Crystal & Symmetry & System & Functional & Result \\
\hline
Ga3Al2InN3P3 & P31m & +3% biaxial strain in the (11-20) plane, other dimensions held & MS2 & computed band gap 0.00 eV \\
CoPdSi2 & P21 & +1.2% uniaxial strain along [100] & PBEsol & lattice constant a 4.656 Å; lattice constant b 4.602 Å; lattice constant c 4.590 Å; density 7.485 g/cm³; mean distance to the nearest neighbour 2.383 Å; shortest distance from Co to its first shell of neighbours 2.350 Å \\